Computed values

PBEsol predicts that LiGeNO (Pmmn, orthorhombic) has a B_0 of 140 GPa.

PET-OMat-S (machine-learned potential) predicts that Al2B4As3P3 (Cm) has a B_0 of 104 GPa.

PET-MAD-S 1.6 (machine-learned potential) predicts that ZrWSn2Se6S2 (C2/m, monoclinic) has a B_0 of 34 GPa.

r2SCAN+rVV10 predicts that HfWSe2Te2 (P-6m2, hexagonal) has a B_0 of 35 GPa.

HSE06 gives LaIn2AuO6 (P-1, triclinic) a B_0 of 130 GPa.

PET-MAD-S 1.6 (machine-learned potential) predicts that BaZnAl3 (I-4m2, tetragonal) has a B_0 of 51 GPa.

PET-OMAD-S (machine-learned potential) predicts that ZrIrSb (F-43m) has a B_0 of 172 GPa.

HSE03 gives Ti4GaPb (P-6m2, hexagonal) a B_0 of 124 GPa.

PBEsol gives MgSc2SnO6 (R3) a B_0 of 166 GPa.

HSEsol predicts that Mg2Sc6O (Fm-3m) has a B_0 of 68 GPa.

PBEsol gives LiNbTe2 (P6_3/mmc, hexagonal) a B_0 of 55 GPa.

r2SCAN predicts that Cu3Sc3SeS5 (P31m, trigonal) has a B_0 of 65 GPa.

r2SCAN gives La2Pd2PAsO2 (P4mm, tetragonal) a B_0 of 94 GPa.

PBEsol gives PtRh3 (Cmmm, orthorhombic) a B_0 of 295 GPa.

HSE06 predicts that CaZnGa2 (R-3m, rhombohedral) has a B_0 of 48 GPa.

HSE06+D3(BJ) gives ZrNbSe2Te2 (P2/m, monoclinic) a B_0 of 46 GPa.

PBEsol predicts that MgSb2 (Pna2_1, orthorhombic) has a B_0 of 33 GPa.

PBEsol gives PbCdSnS3 (P3m1, trigonal) a B_0 of 68 GPa.

PET-OMAD-S (machine-learned potential) predicts that CaZn5O6 (C222) has a B_0 of 129 GPa.

MACE-MPA-0 (machine-learned potential) gives Sr2CdO3 (I4/mmm, tetragonal) a B_0 of 87 GPa.

r2SCAN gives Ba4Tl3InBiAs3 (Cm, monoclinic) a B_0 of 32 GPa.

LDA predicts that MgBi2 (I4122) has a B_0 of 33 GPa.

PBEsol gives Al4PAs3 (Pmm2, orthorhombic) a B_0 of 76 GPa.

PBEsol predicts that MgZnGa4O8 (F-43m, cubic) has a B_0 of 181 GPa.

PBEsol gives MgCdBe4Te6 (P3m1) a B_0 of 50 GPa.

PET-OMAD-S (machine-learned potential) predicts that MgCu2SiS2Se2 (Fmm2, orthorhombic) has a B_0 of 72 GPa.

PBEsol gives Mo3Cu (Pm-3n, cubic) a B_0 of 257 GPa.

MACE-MPA-0 (machine-learned potential) predicts that Pt2CuSi (P4/mmm, tetragonal) has a B_0 of 174 GPa.

MACE-MPA-0 (machine-learned potential) predicts that Cd6ZrO8 (Fm-3m) has a B_0 of 109 GPa.

EAM (force field) predicts that WNi2 (P6/mmm, hexagonal) has a B_0 of 174 GPa.

PBEsol gives In7P6As (R3m, rhombohedral) a B_0 of 65 GPa.

AM05 gives NaAgTe (F-43m, cubic) a B_0 of 32 GPa.